When Ru [R-3m] is calculated with r2SCAN, the D(E) averaged from about 0.2 eV below to about 0.2 eV above E$_{F}$ is 0.836 states/eV per atom and the average v$_{F}$ is 5.615 10⁵ m/s.
When K$_{2}$SCl$_{6}$ [C2/m] is calculated with PET-MAD-S 1.6 (machine-learned potential), the E$_{form}$ is -1.20 eV per atom.
When HfV$_{3}$N$_{4}$ [I4/mmm] is calculated with MACE-MPA-0 (machine-learned potential), the softest optical mode frequency at q = 0 (negative if unstable) is -71.93 cm⁻¹.
When Ir2Al3 [I4/mmm] is calculated with HSEsol, the volume per atom is 13.6 Å³/atom.